{"compound": "Au₆Fr₂SSe₃", "space_group": "No. 8", "method": "PBEsol", "remark": "doubtful", "mean electron mass [electron masses]": 0.31}
{"compound": "Ba₂Se₅Sr₂Te₃Ti₂", "space_group": "No. 1", "method": "r2SCAN", "mean electron mass [electron masses]": 2.08}
{"compound": "LiSTl", "space_group": "No. 156", "method": "PBEsol", "mean electron mass [electron masses]": 0.45}
{"compound": "AlBGaP₃", "space_group": "No. 156", "method": "rSCAN", "mean electron mass [electron masses]": 0.37}
{"compound": "AgSbSe", "space_group": "No. 62", "method": "HSE06", "mean electron mass [electron masses]": 0.07}
{"compound": "Ag₄Au₂NbSe₈Ta", "space_group": "No. 115", "method": "r2SCAN", "mean electron mass [electron masses]": 0.41}
{"compound": "C₆Si₅Ti", "space_group": "No. 156", "method": "GFN1-xTB (tight binding)", "mean electron mass [electron masses]": 1.42}
{"compound": "Ca₃O₅Pb", "space_group": "No. 215", "method": "BEEF-vdW", "mean electron mass [electron masses]": 0.33}
{"compound": "O₄SbTa", "space_group": "No. 30", "method": "r2SCAN", "remark": "doubtful", "mean electron mass [electron masses]": 2.05}
{"compound": "Se₄Sr₅Te", "space_group": "No. 87", "method": "LDA", "remark": "doubtful", "mean electron mass [electron masses]": 0.40}
{"compound": "As₂GaInO₈", "space_group": "No. 71", "method": "TASK", "mean electron mass [electron masses]": 0.27}
{"compound": "Br₂HfSe₂", "space_group": "No. 12", "method": "BEEF-vdW", "mean electron mass [electron masses]": 0.80}
{"compound": "Hg₂MgTe₃", "space_group": "No. 44", "method": "mBJ", "mean electron mass [electron masses]": 0.10}
{"compound": "AlIn₅P₆", "space_group": "No. 156", "method": "LDA", "mean electron mass [electron masses]": 0.08}
{"compound": "AsO₃Y", "space_group": "No. 160", "method": "LAK", "mean electron mass [electron masses]": 0.85}
{"compound": "Al₂InN₅Sc₂", "space_group": "No. 12", "method": "LDA", "mean electron mass [electron masses]": 0.54}